orthorhombic Cs2Pt3Se4 (Fmmm, No. 69); HSE06; computed band-gap energy: 2.3 eV
BeCdGe2As4 (I-4); DD-RSH-CAM with spin-orbit coupling; computed band-gap energy: 0.9 eV
cubic Cd3SiO5 (P-43m, No. 215); DD-RSH-CAM with spin-orbit coupling; computed band-gap energy: 2.6 eV
marcasite-type RuP2; HSEsol; computed band-gap energy: 1.0 eV [experiment: optical gap 0.8 eV (298 K)]
Ba4Zr3O10 (I4/mmm); r2SCAN; computed band-gap energy: 3.7 eV
K2PbCl4 (Pbam); HSE06; computed band-gap energy: 4.3 eV
CaAl2Si2-type BaMg2As2; r²SCAN+rVV10; computed band-gap energy: 1.4 eV
hexagonal Ca4Mg3H14 (P-62m, No. 189); HSE06; computed band-gap energy: 4.2 eV